DFT results

crystal & case & experiment & method & remark & top optical phonon [cm-1] \\
\hline
B1 cadmium selenide & biaxial ε$_{∥}$ = +1.2%, (110) plane & unstrained CdSe (P63mc): zone-centre TO phonon 170 cm⁻¹ & hybrid DFT (HSE06) & without LO-TO splitting & 83 \\